Computed values

## VNi3AlGa (P4mm, tetragonal)
DFT (LDA) results
DOS within ~0.2 eV of EF: 0.813 states/eV per atom

## NbWCN (P3m1), at 6 GPa
DFT (LDA) results
DOS within ~0.2 eV of EF: 0.451 states/eV per atom

## InTe2 (P-3m1), +1% biaxial strain in the (10-10) plane
HSEsol results
DOS within ~0.2 eV of EF: 0.516 states/eV per atom
average vF: 8.083 10⁵ m/s

## CuNiS2 (P63/mmc)
TASK results
DOS within ~0.2 eV of EF: 0.616 states/eV per atom

## AlAuB4 (P6/mmm), at 12 GPa
DFT (LDA) results
DOS within ~0.2 eV of EF: 0.131 states/eV per atom

## RhCo3 (P-6m2, hexagonal), on the lattice of FeCo3
DFT (r2SCAN) results
DOS within ~0.2 eV of EF: 0.794 states/eV per atom
average vF: 3.930 10⁵ m/s
spin polarization P close to the Fermi level: -61.79 %
maximum local spin moment: 1.950 μB

## CuPAsN (I2_12_12_1, orthorhombic)
BEEF-vdW results
DOS within ~0.2 eV of EF: 0.049 states/eV per atom

## EuMg2Ge2 (I4/mmm)
DFT-PBEsol results
DOS within ~0.2 eV of EF: 0.794 states/eV per atom
spin polarization P close to the Fermi level: 51.34 %
maximum local spin moment: 6.562 μB